Calculated properties

r²SCAN run on reduced-density amorphous InGaZnO4 (ρ = 5.24 g cm⁻³), O atom (bonded to 2 In and 1 Ga; 2.93 Å from the defect) at interstitial H (charge +1; as a hydroxyl; nearest metals Zn at 2.5 Å, Zn at 2.5 Å, In at 2.8 Å, In at 2.8 Å and Ga at 2.9 Å) (remark: not checked against measurements; a learned potential made the glass; includes a lasting rearrangement of the glass; without the cell's charged background, about 0.2 eV higher per unit of positive charge; with the core hole its sign may differ) finished: initial-state O 1s binding-energy shift (relative to its element's mean in the defect-free film) = 0.09 eV, initial-state O 1s binding-energy shift (relative to the same atom without the defect) = 0.06 eV